| Formula | Symmetry | Method | Remark | Bulk-to-shear modulus ratio | Speed of longitudinal sound waves [km/s] | Shear-wave speed cs [km/s] | Average sound velocity [km/s] | Debye temperature [K] | Amorphous limit of the lattice thermal conductivity [W m⁻¹ K⁻¹] |
|---|---|---|---|---|---|---|---|---|---|
| ZrPd7As2 | I4/mmm, no. 139 | DFT-r2SCAN | metallic, and in good metals electrons carry most of the heat | 3.67 | 4.69 | 2.10 | 2.36 | 277 | 0.76 |